Calculated properties

Within PBE+D3(BJ), a (0001)-oriented film of Si₃N₄ (about 7 Å thick, with P for the outermost N) is found to have an electron affinity of 4.30 eV.
A (100) slab of BaCa₂As₂ in #36 (9.3 Å film) was studied in SevenNet-l3i5 (machine-learned potential), where its surface energy equals 0.51 J/m2.